Simulation summary

a-Al2O3 with an OH site density of 7.2 sites/nm², reaction O-H* + GaMe3 → O-GaMe2* + CH4 (GaMe3 = trimethylgallium) at a full inhibitor layer of (dimethylamino)trimethylsilane (bound by SiMe3(NMe2) + H* → SiC3H9* + C2H7N; 2.7 per nm²), less one molecule per cell,, 1.11 nm² cell, gas at 10 Pa / transition-state theory on r2SCAN+rVV10 (remark: not checked against measurements; one patch of a glass that a learned potential made; the slab has a lower form; with estimated vibrations) / log10 of the net rate per site in s⁻¹, ignoring competing reactions (150 °C): 4.4 / log10 of the net rate per site in s⁻¹, ignoring competing reactions (250 °C): 4.3 / log10 of the net rate per site in s⁻¹, ignoring competing reactions (350 °C): 4.2
monolayer MoSe2 on monolayer WSe2 at 0° twist with AbA BcB stacking, sites lettered from the bottom, anions in capitals, strained to a common lattice / rev-vdW-DF2 with spin-orbit coupling (remark: not checked against measurements) / calculated band gap: 1.05 eV
SiCl2 on the Sc/Si-terminated ScSi(010) surface (c < a < b setting) / r2SCAN+rVV10//rev-vdW-DF2 (remark: the same calculation in rev-vdW-DF2 missed its lab check) / adsorption energy (negative if bound): -3.43 eV / formation energy (against HCl(g), SiH4(g) and H2(g)): -3.34 eV
an O vacancy near the interface of SiO2 on the polar faces of 4H-SiC, 2.6 Å into the amorphous SiO2 from interface 1, the Si face, (0001), of 4H-SiC against SiO2, at a site bonded to 2 Si / r2SCAN (remark: one site in one model; shallow levels aren't counted) / stable charge with the Fermi level at the VBM of 4H-SiC: 2 e / stable charge with the Fermi level at the CBM of 4H-SiC: 0.00 e